Within DFT-HSE06, FeB2 (Pnma, orthorhombic) is found to have a computed minimum direct band gap of 1.415 eV.
Within DFT-r2SCAN, a 2D form of SnSSe (remark: doubtful) is found to have a conduction band minimum below the vacuum level of 5.78 eV.
Within PET-OMAD-S (machine-learned potential), WMo2N3 (Cmc21) (+0.75% biaxial strain in the (001) plane) is found to have a total energy per atom referenced to zero strain of 2.012 meV per atom and an avg. in-plane stress (+ = tension) of 4.331 GPa.
Within DFT-r2SCAN, Mn2FeCo (Pmmm, orthorhombic) (+0.5% biaxial strain in the (001) plane) is found to have a density of states N(E) averaged over approximately E_F ± 0.2 eV of 0.476 states/eV per atom, a mean Fermi speed of 2.903 10⁵ m/s, a spin polarization near the Fermi level of 62.35 % and a highest spin magnetic moment among all atomic sites of 2.864 μ_B.